Computed values

According to r²SCAN, tetragonal SrPt2Si2 (space group I4/mmm) has a theoretical E_gap of 0.00 eV.

According to rev-vdW-DF2, tetragonal MgRuSn4 (space group I4/mcm) has a theoretical E_gap of 0.00 eV.